C6H16O4SSn (#2) | r2SCAN with spin–orbit coupling | spin splitting of the valence band 0.00 meV | spin-splitting parameter α of the valence band 0.00 eV Å | spin-orbit-induced spin splitting in the conduction band 0.00 meV | spin-splitting coefficient αCB 0.00 eV Å
Rb3AsO3S (#11) | r2SCAN with spin–orbit coupling | spin splitting of the valence band 0.00 meV | spin-splitting parameter α of the valence band 0.00 eV Å | spin-orbit-induced spin splitting in the conduction band 0.00 meV | spin-splitting coefficient αCB 0.00 eV Å
PbSnO4 (#65) | r2SCAN with spin–orbit coupling | spin splitting of the valence band 0.00 meV | spin-splitting parameter α of the valence band 0.00 eV Å | spin-orbit-induced spin splitting in the conduction band 0.00 meV | spin-splitting coefficient αCB 0.00 eV Å
K2Pb(BO3)2 (R-3m) | r2SCAN with spin–orbit coupling | spin splitting of the valence band 0.00 meV | spin-splitting parameter α of the valence band 0.00 eV Å | spin-orbit-induced spin splitting in the conduction band 0.00 meV | spin-splitting coefficient αCB 0.00 eV Å
KLu2F7 (Cmmm) | r2SCAN with spin–orbit coupling | spin splitting of the valence band 0.00 meV | spin-splitting parameter α of the valence band 0.00 eV Å | spin-orbit-induced spin splitting in the conduction band 0.00 meV | spin-splitting coefficient αCB 0.00 eV Å
SrZnOTe (#19) | r2SCAN with spin–orbit coupling | spin splitting of the valence band 0.00 meV | spin-orbit-induced spin splitting in the conduction band 0.00 meV
YAl3O6 (#15) | r2SCAN with spin–orbit coupling | spin splitting of the valence band 0.00 meV | spin-splitting parameter α of the valence band 0.00 eV Å | spin-orbit-induced spin splitting in the conduction band 0.00 meV | spin-splitting coefficient αCB 0.00 eV Å
NaCuZn2Cl6 (#15) | r2SCAN with spin–orbit coupling | spin splitting of the valence band 0.00 meV | spin-splitting parameter α of the valence band 0.00 eV Å | spin-orbit-induced spin splitting in the conduction band 0.00 meV | spin-splitting coefficient αCB 0.00 eV Å
SrSb2S4 (P21/c) | r2SCAN with spin–orbit coupling | spin splitting of the valence band 0.00 meV | spin-splitting parameter α of the valence band 0.00 eV Å | spin-orbit-induced spin splitting in the conduction band 0.00 meV | spin-splitting coefficient αCB 0.00 eV Å
AgAsOSe (#4) | r2SCAN with spin–orbit coupling | spin splitting of the valence band 14 meV | spin-splitting parameter α of the valence band 0.14 eV Å | spin-orbit-induced spin splitting in the conduction band 7 meV | spin-splitting coefficient αCB 0.17 eV Å
Tl2HfI5Br (I4mm) | r2SCAN with spin–orbit coupling | spin splitting of the valence band 0.00 meV | spin-splitting parameter α of the valence band 0.06 eV Å | spin-orbit-induced spin splitting in the conduction band 0.00 meV
K3PdCl5 (#127) | r2SCAN with spin–orbit coupling | spin splitting of the valence band 0.00 meV | spin-splitting parameter α of the valence band 0.00 eV Å | spin-orbit-induced spin splitting in the conduction band 0.00 meV | spin-splitting coefficient αCB 0.00 eV Å
C18H16 (#15) | r2SCAN with spin–orbit coupling | spin splitting of the valence band 0.00 meV | spin-splitting parameter α of the valence band 0.00 eV Å | spin-orbit-induced spin splitting in the conduction band 0.00 meV | spin-splitting coefficient αCB 0.00 eV Å
Sr3Al3NbSi2O14 (P321) | r2SCAN with spin–orbit coupling | spin splitting of the valence band 0.00 meV | spin-orbit-induced spin splitting in the conduction band 0.00 meV
TlGeAsO6 (#149) | r2SCAN with spin–orbit coupling | spin splitting of the valence band 10 meV | spin-orbit-induced spin splitting in the conduction band 0.00 meV
damaraite (Pb3O2(OH)Cl) | r2SCAN with spin–orbit coupling | spin splitting of the valence band 9 meV | spin-orbit-induced spin splitting in the conduction band 7 meV | spin-splitting coefficient αCB 0.19 eV Å
Fr3HI2 (#164) | r2SCAN with spin–orbit coupling | spin splitting of the valence band 0.00 meV | spin-splitting parameter α of the valence band 0.00 eV Å | spin-orbit-induced spin splitting in the conduction band 0.00 meV | spin-splitting coefficient αCB 0.00 eV Å
Ruddlesden-Popper Ca4Ti3O10 | r2SCAN with spin–orbit coupling | spin splitting of the valence band 0.00 meV | spin-splitting parameter α of the valence band 0.00 eV Å | spin-orbit-induced spin splitting in the conduction band 0.00 meV | spin-splitting coefficient αCB 0.00 eV Å
CHKN4O (#14) | r2SCAN with spin–orbit coupling | spin splitting of the valence band 0.00 meV | spin-splitting parameter α of the valence band 0.00 eV Å | spin-orbit-induced spin splitting in the conduction band 0.00 meV | spin-splitting coefficient αCB 0.00 eV Å
KBe2AsH2 (#63) | r2SCAN with spin–orbit coupling | spin splitting of the valence band 0.00 meV | spin-splitting parameter α of the valence band 0.00 eV Å | spin-orbit-induced spin splitting in the conduction band 0.00 meV | spin-splitting coefficient αCB 0.00 eV Å
LiAgRhF5 (#15) | r2SCAN with spin–orbit coupling | spin splitting of the valence band 0.00 meV | spin-splitting parameter α of the valence band 0.00 eV Å | spin-orbit-induced spin splitting in the conduction band 0.00 meV | spin-splitting coefficient αCB 0.00 eV Å
Ba8SrB6N12 (#221) | r2SCAN with spin–orbit coupling | spin splitting of the valence band 0.00 meV | spin-splitting parameter α of the valence band 0.00 eV Å | spin-orbit-induced spin splitting in the conduction band 0.00 meV | spin-splitting coefficient αCB 0.00 eV Å
Ca2ScTaO6 (#11) | r2SCAN with spin–orbit coupling | spin splitting of the valence band 0.00 meV | spin-splitting parameter α of the valence band 0.00 eV Å | spin-orbit-induced spin splitting in the conduction band 0.00 meV | spin-splitting coefficient αCB 0.00 eV Å
Tl6I5Br (#12) | r2SCAN with spin–orbit coupling | spin splitting of the valence band 0.00 meV | spin-splitting parameter α of the valence band 0.00 eV Å | spin-orbit-induced spin splitting in the conduction band 0.00 meV | spin-splitting coefficient αCB 0.00 eV Å